Computed values

Formula  Symmetry  System  Method  Remark  Formation energy [eV]
Al<sub>4</sub>LaSc  No. 12  neutral antisite scandium on the lanthanum sublattice, 36-atom cell, chemical potentials of the pure elements  DFT (LDA)  doubtful: it includes the strain energy of another functional's geometry  0.28
CuMg<sub>3</sub>RhY<sub>3</sub>Zn  No. 143  neutral vacancy on the yttrium sublattice, 27-atom cell, chemical potentials of the pure elements  DFT-PBEsol  -  2.77
Ge<sub>8</sub>SSe<sub>2</sub>Te<sub>5</sub>  No. 1  neutral vacancy on the tellurium sublattice (site 3 of 5), 48-atom cell, chemical potentials of the pure elements  DFT-HSE06  doubtful: it includes the strain energy of another functional's geometry  2.35
Ba2Mg2Ga  C2/c  neutral Ga interstitial, 40-atom cell, from the pure elements  DFT-HSE06  doubtful: it includes the strain energy of another functional's geometry  0.33
Ge<sub>7</sub>Se<sub>7</sub>SnTe  No. 25  neutral vacancy on the selenium sublattice (site 4 of 5), 32-atom cell, chemical potentials of the pure elements  r²SCAN+SOC  doubtful: it includes the strain energy of another functional's geometry  1.60
Al<sub>3</sub>FeRh<sub>2</sub>  No. 123  neutral antisite iron on the rhodium sublattice, 24-atom cell, chemical potentials of the pure elements  DFT-PBEsol  -  1.67
MnSnSe4  C2/m  neutral Se vacancy (next to 2 Mn and 1 Sn), 36-atom cell, from the pure elements  r²SCAN+rVV10  -  0.87
lanthanum ytterbium oxide  No. 62  neutral vacancy on the oxygen sublattice (4-fold site), 40-atom cell, chemical potentials of the pure elements  MACE-MPA-0 (machine-learned potential)  -  0.33
ScInN2  C2/c  neutral N interstitial, 32-atom cell, from the pure elements  DFT-PBEsol  -  3.40
C<sub>2</sub>InSeZr<sub>4</sub>  No. 187  neutral vacancy on the zirconium sublattice (site 2 of 2), 32-atom cell, chemical potentials of the pure elements  PET-MAD-S 1.6 (machine-learned potential)  -  4.93
Pt3PdNi7  P1  neutral Pt vacancy (site 2 of 3), 33-atom cell, from the pure elements  PET-OMat-S (machine-learned potential)  -  1.68
MnTiV<sub>2</sub>  No. 71  neutral vacancy on the manganese sublattice, 36-atom cell, chemical potentials of the pure elements  DFT-HSE06  doubtful: it includes the strain energy of another functional's geometry  1.14
C14 Ir<sub>2</sub>Mg  -  neutral vacancy on the iridium sublattice (6-fold site), supercell size: 36 atoms, chemical potential limit: Ir-rich  DFT-r2SCAN  -  2.50
La14AlSn  P4/mmm  neutral La vacancy (site 2 of 5), 32-atom cell, from the pure elements  BLYP  doubtful: it includes the strain energy of another functional's geometry  0.99
Al<sub>3</sub>Ga<sub>3</sub>InN<sub>7</sub>  No. 160  neutral antisite gallium on the aluminum sublattice (site 3 of 3), 42-atom cell, chemical potentials of the pure elements  DFT-r2SCAN  -  1.83
Cd<sub>4</sub>SeTe<sub>4</sub>Zn  No. 8  neutral vacancy on the tellurium sublattice (site 3 of 4), 30-atom cell, chemical potentials of the pure elements  DFT-r2SCAN  doubtful: it includes the strain energy of another functional's geometry  2.66
MgHg4Zn3S8  P3m1  neutral Hg vacancy (site 4 of 4), 48-atom cell, from the pure elements  r²SCAN+rVV10  -  2.59
As<sub>2</sub>Ga<sub>3</sub>In<sub>3</sub>P<sub>4</sub>  No. 25  neutral antisite phosphorus on the indium sublattice (next to 2 As and 2 P), 24-atom cell, chemical potentials of the pure elements  DFT-HSE06  doubtful: it includes the strain energy of another functional's geometry  2.42
MnPtRh<sub>6</sub>  No. 47  neutral hydrogen in an interstitial position, 32-atom cell, chemical potentials of the pure elements  DFT-PBEsol  -  -0.01
half-Heusler CoGeV  -  neutral antisite germanium on the vanadium sublattice, 24-atom cell, chemical potentials of the pure elements  r²SCAN+rVV10  -  1.79
NTi<sub>3</sub>Zn  No. 194  neutral hydrogen in an interstitial position, 30-atom cell, chemical potentials of the pure elements  PET-OMAD-S (machine-learned potential)  -  -0.43
CrAuSe4  P2/m  neutral Au-on-Se antisite (next to 2 Cr and 1 Se), 24-atom cell, from the pure elements  r²SCAN+rVV10  doubtful: it includes the strain energy of another functional's geometry  1.47
LiZrMn2Se6  P-3m1  neutral Se-on-Mn antisite, 30-atom cell, from the pure elements  DFT-HSE06  doubtful: it includes the strain energy of another functional's geometry  2.49
CuIO<sub>6</sub>Sr  No. 149  neutral hydrogen in an interstitial position, 27-atom cell, chemical potentials of the pure elements  DFT-HSE06  doubtful: two programs disagree under PBEsol  -1.36
Ba<sub>2</sub>In<sub>5</sub>SnSr<sub>3</sub>  No. 187  neutral vacancy on the strontium sublattice (14-fold site), 33-atom cell, chemical potentials of the pure elements  DFT-PBEsol  -  1.33
AuCTi<sub>3</sub>  No. 63  neutral vacancy on the gold sublattice, 30-atom cell, chemical potentials of the pure elements  DFT-PBEsol  -  2.64
CuSb<sub>5</sub>Ti<sub>10</sub>  No. 5  neutral hydrogen in an interstitial position, 32-atom cell, chemical potentials of the pure elements  DFT-r2SCAN  -  -0.36
As<sub>4</sub>Ga<sub>3</sub>In<sub>3</sub>N<sub>2</sub>  No. 8  neutral vacancy on the arsenic sublattice (site 3 of 3), 36-atom cell, chemical potentials of the pure elements  r²SCAN+D3(BJ)-ATM  -  3.18
Sn2BiSb3Te8  Cm  neutral Te interstitial, 42-atom cell, from the pure elements  DFT-r2SCAN  doubtful: it includes the strain energy of another functional's geometry  1.59
NiPtSb<sub>4</sub>  No. 10  neutral vacancy on the nickel sublattice, 24-atom cell, chemical potentials of the pure elements  DFT-r2SCAN  -  2.09
Hg<sub>3</sub>S<sub>2</sub>Se  No. 8  neutral vacancy on the mercury sublattice (next to 2 S and 2 Se), 36-atom cell, chemical potentials of the pure elements  DFT-PBEsol  -  2.21
Mn3CuSn2S8  R3m  neutral Mn-on-Sn antisite (6-fold site), 28-atom cell, from the pure elements  MACE-MPA-0 (machine-learned potential)  doubtful: it relaxed to a cell whose proportions differ from the given one's by over 8%  -0.54